Calculated properties

At the DFT-HSE06 level, F on O's site in amorphous In-Zn oxide (In:Zn = 1:1) (at an O site originally bonded to In at 2.10 Å, In at 2.14 Å, In at 2.17 Å, In at 2.18 Å, Fermi level at the conduction band minimum, against ½F2 and ½O2) (remark: a learned potential made the glass; not checked against measurements; one site in one model) shows an E_form, charge state +1 of -1.08 eV and an E_form, charge state -1 of 1.40 eV.